Simulation summary

formula, space group, method, result
La6BiAs2S3, C2/m, r²SCAN+rVV10, "optical dielectric constant (real part, 633 nm) 6.5; ε2 at 633 nm 3.6"
RbAsSe3, P2_1, r²SCAN+rVV10, nearest-neighbour bond length d(As–Se) 2.28 Å; distance between nearest selenium atoms 2.33 Å; nearest-neighbour bond length d(Rb–Se) 3.52 Å
ScZr5N6, C2/m, r2SCAN, plasma frequency 6.49 eV; root-mean-square Fermi velocity 8.20 ×10⁵ m/s; resistivity–mean free path product (ρλ) 10.1 ×10⁻¹⁶ Ω m²; minimum unscreened plasma frequency 5.88 eV; Drude plasma energy (maximum over directions) 7.05 eV; resistivity–mean free path product along the best axis 8.73 ×10⁻¹⁶ Ω m²
Ag2OsCl6, R-3, r²SCAN+rVV10, convex hull distance ΔE_hull 0.0 meV per atom; cohesive energy of the solid 3.22 eV/atom; mass density 5.17 g/cm^3; E_form (SOC) -0.689 eV/atom